Computed values

Crystal	Symmetry	System	Functional	Remark	Result	experiment
C11b Cr2Al	-	Al-site Hf (HfAl), 1 in 9	r²SCAN	-	density of states within about 0.4 eV of the Fermi level 0.710 states/eV per atom	-
Ba3ZrRu2O9	#194	-	MACE-MPA-0 (machine-learned potential)	-	formation energy -2.42 eV/atom	-
Ba6HfO8	#225	-	r²SCAN	-	volume 20.7 Å³/atom	-
RhPtGe2	#31	Rh-site Ag (AgRh), 1 in 8	r2SCAN+rVV10	doubtful: it includes the strain energy of another functional's geometry	substitution energy 1.92 eV	-
FrRb2TaTe4	#121	-	r²SCAN	-	formation energy -0.97 eV/atom	-
SrCa2Zn2	I4/mmm	(100) surface, 9.8 Å film	HSE06	-	calculated band gap 0.00 eV	-
MgB2C2(001) surface	#58	8.3 Å film	HSE06	-	calculated band gap 2.14 eV	-
Ca2MnO4(010) surface	#55	4.6 Å film	HSE06	-	calculated band gap 2.69 eV	-
Au6Ag5Cu	#71	neutral Au monovacancy (VAu) (next to 6 Ag, 4 Au and 2 Cu), 36-atom cell, from the pure elements	MACE-MPA-0 (machine-learned potential)	-	formation energy 0.81 eV	-
KSnF3(10-11) surface	#148	5.3 Å film	r²SCAN	-	ionization energy 5.39 eV	-
Te2PtS6	C2/m	-	HSE06+D3	-	lattice constant a 11.96 Å; lattice constant b 3.583 Å; lattice constant c 11.18 Å; density 4.856 g/cm³; mean distance to the nearest neighbour 2.428 Å; β of the conventional cell 113.4 °	-
InAl3P4	Pm	neutral In-on-P antisite (site 1 of 4), 32-atom cell	GGA-PBEsol	-	net spin moment of the cell 1.919 μB; largest spin moment on one atom 0.220 μB	-
Li4Sr3Si2N6	#12	neutral Li self-interstitial (Li_{i}), 45-atom cell	r²SCAN	-	largest shift of a host atom 0.152 Å	-
MnRh5Se8	I-4m2	Mo substituting for Rh (4-fold site), 1 in 10	GGA-PBEsol	doubtful	lattice constant a 7.289 Å; lattice constant c 10.22 Å; mean distance from the doped site to its 4 nearest neighbours 2.397 Å; change in volume per atom 1.149 %	-
LaRhPdGa2	#129	-	PET-OMat-S (machine-learned potential)	-	bulk modulus 99 GPa	-
Sc3RhCo2	#123	-	MACE-MPA-0 (machine-learned potential)	-	formation energy -0.57 eV/atom	-
Nb3Te5	#1	-	HISS	doubtful	calculated widest gap near the Fermi level 0.231 eV; calculated gap between filled and empty levels 0.231 eV	-
SrAuZn2Sn	#107	-	vdW-DF-cx	-	density of states within about 0.4 eV of the Fermi level 0.370 states/eV per atom	-
YAg8(110) surface	#139	6.2 Å film	HSE06	-	density of states within about 0.2 eV of the Fermi level 0.321 states/eV per atom	-
NbRh(010) surface	#11	9.1 Å film	GGA-PBEsol	-	calculated band gap 0.00 eV	bulk NbRh (L1_0, P4/mmm): band gap 0 eV (a metal, no gap)
Ba4LaO5	#79	-	SevenNet-l3i5 (machine-learned potential)	-	elastic constant C44 29.45 GPa; Poisson's ratio (Hill average) 0.306; longitudinal speed of sound in a polycrystal 3.912 km/s; transverse speed of sound in a polycrystal 2.068 km/s; elastic Debye temperature 246.8 K	-
Y2Pd2In(100) surface	#127	3.8 Å film	r²SCAN	-	density of states within about 0.2 eV of the Fermi level 0.691 states/eV per atom	-
Ga2SeS	-	sheet	r²SCAN	doubtful	hole mass (harmonic mean over directions) 3.104 m_e	-
Co4NiCu2(11-20) surface	#166	4.9 Å film	PET-OMat-S (machine-learned potential)	-	surface energy 2.25 J/m2	-
TiTa4Mo5(110) surface	#123	4.5 Å film	HISS	-	work function 4.71 eV	-
scheelite-type LuVO4	-	vanadium-site Ti (Ti_{V}), 1 in 4	WC	-	calculated widest gap near the Fermi level 2.432 eV; calculated gap between filled and empty levels 0.000 eV	undoped LuVO4 (I41/amd): band gap 3.8 eV (single crystal)
TiWCo3Al3	#115	-	GGA-PBEsol	-	density of states within about 0.4 eV of the Fermi level 1.015 states/eV per atom; spin polarisation near the Fermi level 0.56 %; largest spin moment on one atom 0.150 μB	-
W2Mo(110) surface	#139	11.1 Å film	r2SCAN+SOC	-	work function 4.75 eV	-
Ti4WRu3	P4/mmm	-	GGA-PBEsol	-	bulk modulus 226 GPa	-
Y5HfN6	#12	neutral Y monovacancy (VY) (site 3 of 3), 36-atom cell, from the pure elements	r2SCAN+D3(BJ)-ATM	-	formation energy 5.37 eV	-
PdNi3	#166	-	HSE06	-	calculated band gap 0.00 eV	-
BaAg2GaGe	-	(100) film, about 9 Å thick (on the ordered crystal's own axes)	AM05	-	density of states within about 0.2 eV of the Fermi level 0.591 states/eV per atom	-